DFT results

| Compound | Space group | Method | Wavelength (dip in reflectance) [nm] | Reflectance (dip in reflectance) [%] |
|---|---|---|---|---|
| Ba2HfNbN4 | P4mm | r²SCAN | 650 | 11 |